First-principles data

Compound, Space group, System, Theory, Remark, Result
gas-phase dissociative electron attachment e⁻ + PEt → P⁻ + C2H5, -, -, r²SCAN-D4//ωB97X-D3(BJ), not checked against measurements, thermodynamic energy threshold E_thr at 0 K 1.75 eV
α-quartz silicon(IV) oxide, P3₂21, "(Hᵢ + Hf_{Si}) complex, in the q = +1 charge state", r2SCAN, such values missed their lab check; the frozen core may make Si's shifts 10 to 20% too large, "Si 2p initial-state CLS (binding-energy scale, perfect-crystal reference) of one atom at a distance of 2.6 Å from the defect centre 1.49 eV; Si 2p initial-state CLS (binding-energy scale, perfect-crystal reference) of one atom at a distance of 3.6 Å from the defect centre 0.58 eV; initial-state Si 2p core-level binding-energy shift relative to the perfect crystal (single atom 3.9 Å from the defect center, lower value of the 2 inequivalent sites at that distance) 0.86 eV; Si 2p BE shift vs. defect-free bulk in the initial-state approximation (single atom 3.9 Å from the defect centre, higher-valued of 2 environments at this distance) 0.93 eV; Si 2p initial-state CLS (binding-energy scale, perfect-crystal reference) of one atom at a distance of 4.1 Å from the defect centre 0.56 eV; Si 2p initial-state CLS (binding-energy scale, perfect-crystal reference) of one atom at a distance of 4.3 Å from the defect centre 0.94 eV"
gas-phase dissociative electron attachment e⁻ + Sn(NEtMe) → Sn⁻ + NEtMe, -, -, r²SCAN-D4//ωB97X-D3(BJ), not checked against measurements, thermodynamic energy threshold E_thr at 0 K 1.04 eV
phosphorus–strontium neutral-atom pair in isolation, -, "ΔE = E_pair − ΣE_atom, lowest electronic state identified", scalar-relativistic LDA, not checked against measurements, interaction energy ΔE_int at 0.2 Å 10561.6 eV; interaction energy ΔE_int at 0.25 Å 6487.7 eV; interaction energy ΔE_int at 0.3 Å 4222.6 eV; interaction energy ΔE_int at 0.35 Å 2902.1 eV; interaction energy ΔE_int at 0.4 Å 2089.6 eV; interaction energy ΔE_int at 0.45 Å 1543.2 eV
Sn solutes at the symmetric Σ7 (21-30)[0001] tilt boundary in hcp Ru, -, "taking the place of ruthenium atoms, 1.64 solute atoms per square nanometre", PBEsol + Landauer transport, the same calculation in r2SCAN missed its lab check on pure metals' clean boundaries; may not be converged, "segregation-induced change in GB specific resistance 0.166 fΩ m²; RA product 0.746 fΩ m²; ⟨R⟩, average electron reflection probability 52.1 %; ballistic Landauer conductance per unit area 0.6988 ×10¹⁵ S/m²"
the gas-phase dissociative electron attachment e⁻ + SbH2Ph → SbHPh⁻ + H, -, -, PBE0-D3(BJ)//ωB97X-D3(BJ), not checked against measurements, thermodynamic energy threshold E_thr at 0 K 1.20 eV
pristine α-Al₂O₃(0001), -, "O atom (bonded to 2 H, and to Al of the surface) of intact adsorbed H2O, adsorption density 0.73 nm⁻²", PBEsol ΔSCF on r²SCAN+rVV10 geometries, not checked against measurements, O 1s BE shift from O with 2 bonded H neighbors in H₂O vapor 1.00 eV
iridium, Fm-3m, "free-standing (111) nanofilm (thickness 4 nm), 18 atomic layers thick, [1-21] transport direction, T = 300 K", r2SCAN, not checked against measurements; a lower magnetic state may have been missed, ballistic electrical conductance per unit transverse length 88.2 G₀/nm; specific ballistic conductance Gb/A 1.71 ×10¹⁵ S/m²; ratio of ballistic conductance per cross-sectional area to that of the bulk 0.858; ratio of electrical conductivity to that of the bulk for a common constant relaxation time 0.756